First-principles data

Within HISS + transition-state theory with a kT/h prefactor, a Si dangling bond (backed by one Ge, one O and one Si) near the interface of HfO2/SiO2 on Si0.75Ge0.25(001) strained to Si (0.6 Å into the Si0.75Ge0.25 from interface 1, the upper (001) face of Si0.75Ge0.25 against SiO2, total charge 0, reaction: Si-H + HF → Si-F + H2) (remark: one path at one site in one model; more than one step, with one saddle converged; not checked against measurements) is found to have a log10(kf/s⁻¹) with zero-point energy correction at 125 °C of 3.2, a log10(kf/s⁻¹) with zero-point energy correction at 400 °C of 7.4, a decadic logarithm of the ZPVE-corrected rate constant of the reverse reaction in s⁻¹ at 125 °C of -19.0 and a decadic logarithm of the ZPVE-corrected rate constant of the reverse reaction in s⁻¹ at 400 °C of -5.7.

The band of the antisymmetric Si-H stretch of SiH3 bonded to Si (4 modes per cell) at the reacting site after the step Si2H6(g) → SiH3* + SiH3* (at an adatom and the nearest rest atom (bare Si and bare Si)) on clean Si(111)-2×2 with adatoms (1.5 nm² cell) was studied in PBEsol (remark: the product may have lower forms), where its ⟨d⟩ of the stretching bonds equals 1.500 Å.

Within HSE06, a Si dangling bond (backed by three Si, a model of the Pb1 centre) with added SH near the interface of Si4O5N2 on Si(001) (1.1 Å into the Si from interface 2) (remark: one site in one model; the site was built around H, so may be tight; a lower structure may be missing; not checked against measurements) is found to have a binding energy of SH at the defect relative to a free SH radical (positive if bound), same charge +1 before and after of 1.07 eV, a binding energy of SH at the defect relative to a free SH radical (positive if bound), same charge 0 before and after of 1.43 eV, a binding energy (positive if bound) relative to a free SH radical (Fermi level at the VBM of Si) of 1.30 eV, a binding energy (positive if bound) relative to a free SH radical (Fermi level at mid-gap of Si) of 1.43 eV and a binding energy (positive if bound) relative to a free SH radical (Fermi level at the CBM of Si) of 1.43 eV.

Within rev-vdW-DF2, an ordered monolayer of the carboxylic acid C13H10O2 (R-COOH → RCOO* + H*, R = biphenyl-4-yl, H* on a surface anion) on bare Cu2O(111) (4.84 molecules per nm², 3 per cell) (remark: not checked against measurements; a non-stoichiometric surface may be more stable; not every molecule is bonded to the surface; protons moved, so the layer isn't quite the equation's product; includes a rearrangement of the surface) is found to have a reaction energy per molecule relative to the uncoated surface and gas-phase molecules (negative = favorable) of -1.91 eV and a monolayer formation energy per unit area from the uncoated surface and the gas (negative if favourable) of -9.2 eV/nm².

the gas-phase dissociative ionization e⁻ + W(CO)4(CNMe) → W(CO)4 + CNMe⁺ + 2 e⁻ (CNMe: methyl isocyanide) was studied in PBE0-D3(BJ)//ωB97X-D3(BJ) (remark: not checked against measurements), where its thermochemical threshold at 0 K equals 13.43 eV.

Within r2SCAN, a single N atom inserted into amorphous TiSi (averaged over cells) (remark: not checked against measurements; a learned potential made the glass) is found to have a zero-point correction to the activation energy of permeation (from N2 gas) of -0.01 eV.

The etch step HBr(g) → Br (on 1 Al) + H (on 1 N) (HBr splitting its H-Br bond, starting over Al and N) on bare AlN(10-10) (0.93 nm² cell) was studied in r2SCAN+rVV10 (remark: charges from the smooth valence density), where its summed Bader partial charge of the atoms supplied by the gas (after reaction, before product desorption) equals -0.39 e.

Within r2SCAN+rVV10, the reaction SiHCl3(g) → SiCl3* + H* (dissociative adsorption) at the two atoms of one dimer (bare Ge and bare Ge) on otherwise H-covered Ge(001)-2×1 (2.56 nm² cell) is found to have a R(Si-Ge) in the transition-state geometry, new bond of 2.87 Å, a R(H-Ge) in the transition-state geometry, new bond of 1.81 Å, a d(Si–H) at the TS (bond cleaved) of 1.59 Å and a lower bound on the magnitude of the imaginary frequency at the transition state of 97 1/cm.

rock salt Al0.67Sc0.33N with B on 4.17% of the cation sites (stress-free, one quasi-random Al30Sc16B2N48 cell) was studied in r2SCAN (remark: not checked against measurements), where its lattice parameter a equals 4.229 Å.

Cu(hfac)2 adsorbed on Al-terminated θ-CuAl2(001) precovered with 3.8 CH3 per nm² (1.83 nm² cell, hfac: hexafluoroacetylacetonate) was studied in rev-vdW-DF2 (remark: this method missed its lab check on clean surfaces; the surface itself rearranges; it may split as it lands; the search may have missed a lower arrangement of the layer; it binds differently on the clean surface), where its weakening of adsorption relative to the clean surface (positive if weaker) equals 0.47 eV.

Within r2SCAN, a Ga atom (bonded to 4 O; 3.39 Å from the defect) at an O vacancy holding one H (charge -1; as H on metal; the missing O was bonded to 1 Ga and 2 Zn; nearest metals Ga at 1.8 Å, Zn at 2.3 Å, Zn at 2.7 Å, In at 3.1 Å and Ga at 3.8 Å) in a-InGaZnO4 (low density, 4.75 g/cc) (remark: not checked against measurements; a learned potential made the glass; metals trap two of the electrons, and in HSE06 such forms are almost never as stable as charge +1; without the cell's charged background, about 0.2 eV higher per unit of positive charge; with the core hole its sign may differ) is found to have a Ga 1s XPS binding energy shift (initial-state approximation) referenced to the mean of all Ga sites in the defect-free film of -0.19 eV and a ΔEB(Ga 1s, initial state) with respect to the same site in the defect-free cell of -0.85 eV.

Sn_Ga in zinc-blende GaP (F-43m, cubic) (N_defect = 1e20 cm^-3, charge state +1, free-carrier scattering omitted) was studied in PBEsol (partly with r2SCAN force constants) + T-matrix and Boltzmann transport (remark: the same calculation in r2SCAN missed its lab check on dopants that give free carriers), where its average defect scattering rate of 0.5 THz phonons from mass contrast alone equals 0.0057 ns⁻¹, its average defect scattering rate of 1 THz phonons from mass contrast alone equals 0.12 ns⁻¹, its average defect scattering rate of 1.5 THz phonons from mass contrast alone equals 1.0 ns⁻¹, its average defect scattering rate of 2 THz phonons from mass contrast alone equals 10 ns⁻¹ and its average defect scattering rate of 3 THz phonons from mass contrast alone equals 21 ns⁻¹.

Within transition-state theory on HSE06-D3(BJ)//r2SCAN+rVV10, the reaction NH2* + aniline → NHPh* + NH3 (surface group's replacement) on amorphous Si2N2O with 1.7 NH2, 3.4 OH and 3.4 NH per nm² (A_cell = 1.18 nm²) (remark: not checked against measurements; a higher saddle may lie on the way; its edge-sharing tetrahedra may be unusually reactive; one patch of a glass that a learned potential made) is found to have a log10(k/s⁻¹) from the adsorbed state at 100 °C of -9.5, a log10(k/s⁻¹) from the adsorbed state at 200 °C of -5.0, a log10(k/s⁻¹) from the adsorbed state at 300 °C of -2.1 and a log10(k/s⁻¹) from the adsorbed state at 400 °C of -0.1.

Er-doped antipolar orthorhombic Pbca Hf0.5Zr0.5O2 with 12.5% Er on the cation sites and 3.12% charge-compensating O vacancies on the O sites (zero external stress, random alloy modelled by one Hf14Zr14Er4O62 SQS) was studied in r2SCAN+rVV10 (remark: not checked against measurements), where its ΔE relative to the polar Pca2_1 phase equals -2.3 meV per formula unit.

Within r2SCAN, a vacancy of Hf next to a vacancy of O in HfZrO4 (Pc) (an ordered alloy, in its lowest form at each charge) (remark: the supercell may bias an open shell's anisotropy; not checked against measurements) is found to have a dE_f/dε_∥ ((001) biaxial strain, tension positive, charge state -3, EF = E_VBM) of -52 meV/% and a formation energy change per unit tensile strain under [100] uniaxial stress, q = -3, EF at the valence band maximum of 43 meV/%.

a free-standing (111) film of 5 cation layers cut from polar orthorhombic (Pca21) HfO2 (polar axis c, with 2 × (O replaced by NH) on each face per 45 Å² cell) was studied in one-shot HSE06 on r2SCAN+rVV10 orbitals and geometries (remark: not checked against measurements; sensitive to the arrangement of H; the k-mesh can miss a band edge), where its bulk-based EA of the positively polarized surface equals -0.16 eV and its χ (bulk CBM, P⁻ surface) equals 1.33 eV.

a 5-layer stack of MoS2 in AbA BcB CaC AcA BaB stacking (sites lettered from the bottom, anions in capitals) was studied in LDA (remark: not checked against measurements), where its interplanar spacing across the van der Waals gap between layers 1 and 2 from the bottom equals 2.892 Å, its interplanar spacing across the van der Waals gap between layers 2 and 3 from the bottom equals 2.896 Å, its interplanar spacing across the van der Waals gap between layers 3 and 4 from the bottom equals 2.926 Å and its interplanar spacing across the van der Waals gap between layers 4 and 5 from the bottom equals 2.892 Å.

a free-standing ZrO2 slab (parent phase: polar orthorhombic Pca21, orientation: (100), cation layers: 6) (polar along c, each face carrying 1 × 2 F in place of 1 O per 26 Å²) was studied in r2SCAN+rVV10 (remark: not checked against measurements), where its interlayer spacing between cation layers 1 and 2 (numbered from the surface, averaged over both faces) equals 2.647 Å, its interlayer spacing between cation layers 2 and 3 (numbered from the surface, averaged over both faces) equals 2.643 Å and its interlayer spacing between cation layers 3 and 4 (numbered from the surface, averaged over both faces) equals 2.641 Å.

The recoil ejection of GeCl from the surface of Cl-covered Si0.5Ge0.5(100)(2×1) (two Cl per dimer, one on each atom) (kick 25° from the outward normal at a random open azimuth to the group GeCl as a whole, which has 2 Ge-Ge and 1 Ge-Si bonds to the surface and whose Ge lies 2.05 Å below the highest atom, 1.22 nm² cell at 0 K) was studied in r2SCAN+rVV10 on r2SCAN geometries (remark: not checked against measurements), where its rigid separation energy of neutral GeCl from the surface (no atoms relaxed) equals 5.34 eV.

Within ωB97X-D3(BJ), the reactant complex of the gas-phase ligand exchange Ru(C2H5)Cp(CO)2 + AlH3 → RuHCp(CO)2 + AlH2(C2H5) (singlet spin state) is found to have a ΔS with respect to the free reactants at 298 K and 1 bar of -130.5 J/(mol K), a bond length d_O–Al of the additional bond between the two reacting species of 2.13 Å, an order of the additional oxygen-aluminum bond between the two reacting species from Mayer analysis of 0.30 and a Hirshfeld partial charge summed over the first reactant's atoms of 0.23 e.

Within LC-ωPBE-D3(BJ)/SMD//B3LYP-D4, SiGe oxide etching by OH⁻(aq) (cluster SiF3-OGe(OH)3, Si-O bond broken) (1 M etchant, 3 more waters treated explicitly, associative channel) (remark: this method missed its lab check) is found to have a Gibbs energy of the third reaction intermediate (adduct) minus the summed Gibbs energies of the individual reactants at 25 °C of -40.0 kJ mol⁻¹ and a G(product complex) − G(separated reactants) at 25 °C of -74.2 kJ mol⁻¹.

Within ωB97M-V/SMD//B3LYP-D4, the fourth transition state in the aqueous cleavage of the Si-O bond of Si(OSiH3)2(OH)-OH (a cluster model of SiO2) by HF with H3O⁺ (3 further explicit waters, etchant at 1 mol/L, its parts already together, associative path; at this point: H transfer) is found to have a Wiberg bond order between the central Si and the leaving O of 0.56, a charge of the central Si in Knizia's intrinsic atomic orbital scheme of 1.94 e and an IAO partial charge of the leaving oxygen atom of -0.73 e.

Within r2SCAN with semicore states, a Zn atom (bonded to 4 O at 1.93 to 2.05 Å) in amorphous multicomponent oxide with In, Ga and Zn cations in a mole ratio of 1:1:2 (quenched sample no. 3, free of defects) (remark: such values missed their lab check; a learned potential made the glass) is found to have a C_Q (e²qQ/h) of ⁶⁷Zn of 22.4 MHz.

An In atom (neighbours O at 2.10, 2.11, 2.16, 2.16 and 2.20 Å; nearest metal In at 3.02 Å; 2.45 Å from the defect) at an O vacancy (charge +1; the missing O was bonded to 3 In and 1 Zn; nearest metals Zn at 2.0 Å, In at 2.1 Å, In at 2.5 Å, In at 3.0 Å and Zn at 3.6 Å) in amorphous multicomponent oxide with In, Ga and Zn cations in a mole ratio of 4:2:3 was studied in r2SCAN (remark: not checked against measurements; a learned potential made the glass; it may ionize in a larger cell; this method's Ga and In couplings were 30 to 70% too small in two measured radicals; the isotropic part lacks core polarization; this form is never the stable one in HSE06), where its isotropic hyperfine constant A_iso of ¹¹⁵In equals 202 MHz, its smallest-magnitude principal value of the ¹¹⁵In hyperfine tensor equals 194 MHz, its A_mid(¹¹⁵In) (hyperfine principal value of intermediate magnitude) equals 195 MHz and its largest-magnitude principal value of the ¹¹⁵In hyperfine tensor equals 216 MHz.